Calculated properties

rMS-RPBEl run on Ag₂B (P6₃/mmc, #194) finished: formation energy = 0.71 eV/atom